Calculated properties

Crystal  Symmetry  Case  observed  Method  Result
BaGa2Te4  P4/nbm  T/K = 300  -  r2SCAN+rVV10  lattice thermal conductivity 1.9 W/(m K); isotopically pure lattice thermal conductivity 1.9 W/(m K); lattice thermal conductivity in 100 nm grains 1.3 W/(m K); lattice thermal diffusivity 1.6 mm²/s; isochoric heat capacity 1.16 MJ/(m³ K); heat capacity weighted anharmonic linewidth percent of frequency 1.3
MgRuO4  P21/c  T/K = 300  -  DFT (r2SCAN)  lattice thermal conductivity (a) 6.7 W/(m K); lattice thermal conductivity (b) 9.2 W/(m K); lattice thermal conductivity (c) 12 W/(m K)
MgCO3  P321  at 600 K  -  DFT (r2SCAN)  lattice thermal conductivity 4.8 W/(m K); isotopically pure lattice thermal conductivity 4.8 W/(m K); lattice thermal conductivity in 100 nm grains 4.3 W/(m K); lattice thermal diffusivity 1.3 mm²/s; isochoric heat capacity 3.59 MJ/(m³ K); heat capacity weighted anharmonic linewidth percent of frequency 3.1
olivine-type Ca2GeO4  -  T/K = 300  Ca2GeO4 (cunyite, Pnma): thermal conductivity 0.03 W/(cm K) (298 K, Cr4+-doped laser crystal)  DFT (r2SCAN)  lattice thermal conductivity 7.0 W/(m K); isotopically pure lattice thermal conductivity 7.2 W/(m K); lattice thermal conductivity in 100 nm grains 4.5 W/(m K); lattice thermal diffusivity 3.2 mm²/s; isochoric heat capacity 2.21 MJ/(m³ K); heat capacity weighted anharmonic linewidth percent of frequency 1.6